{"compound": "VTaTiO6", "space_group": "P4_2nm", "system": "face: (1 0 0)", "method": "r2SCAN+U", "oxygen evolution overpotential η [V]": 0.84, "reaction Gibbs energy ΔG of the OH-to-O step [eV]": 1.19, "ΔG(*OH) [eV]": 0.05}
{"compound": "CrFeMnO4", "space_group": "Imma", "method": "r2SCAN+U", "oxygen evolution overpotential η [V]": 0.83, "reaction Gibbs energy ΔG of the OH-to-O step [eV]": 1.05, "ΔG(*OH) [eV]": 0.71}